| Formula | Symmetry | Case | Method | Cell volume per atom [Å³/atom] |
|---|---|---|---|---|
| Mg2ZnO3 | P-6m2 | uniaxial strain ∥ [1-100]: -1.2% | rigid-ion Morse (force field) | 11 |